First-principles data

[r²SCAN with independent particles and HSE06's gap, where absorption reaches 1 per μm] Si3F10 (P21) (remark: by direct transitions alone, 0.05 eV above the indirect gap): photon energy at which absorption reaches 1 per μm = 4.03 eV